Calculated properties

rev-vdW-DF2//r²SCAN+rVV10 gives the reaction C2H2(g) → C2H2* (addition to dangling bonds; one C atom bonds to each site) at two top atoms that face each other across a trough (bare Si and bare Si) on H/Si(110) surface, H-covered everywhere but the reaction site (A = 1.25 nm² per surface cell) (remark: r2SCAN+rVV10 missed its lab check on barriers; its electronic state is in doubt) a forward reaction barrier from the adsorbed state of 0.05 eV and an energetic span of the reaction path (largest rise from any state to a later one) of 0.05 eV. rev-vdW-DF2//r²SCAN+rVV10 predicts that the reaction O-Nb(OEt)4* + H2O → O-Nb(OH)(OEt)3* + EtOH (co-reactant's ligand exchange; following O-H* + Nb(OEt)5 → O-Nb(OEt)4* + EtOH; the grafted Nb is bonded to one O and one OH of the surface) on α-cristobalite SiO2(101) with 4.9 single silanols per nm² (1.63 nm² cell) (remark: r2SCAN+rVV10 missed its lab check on barriers) has a barrier height ΔE‡ referenced to the adsorbed reactant state of 0.29 eV, a saddle-point energy relative to the reactant asymptote of -0.53 eV and a reverse barrier height measured from the adsorbed product state of 0.17 eV.